First-principles data

With r²SCAN, we obtain for Ba3GaN3 in P63/m an average self-force constant of Ba of 85 N/m, an average self-force constant of Ga of 260 N/m and an average self-force constant of N of 122 N/m. Calculations on rhombohedral Ba7Bi(BO3)6 in R-3, rhombohedral with r²SCAN yield an average self-force constant of Ba of 96 N/m, an average self-force constant of Bi of 237 N/m, an average self-force constant of B of 584 N/m and an average self-force constant of O of 266 N/m.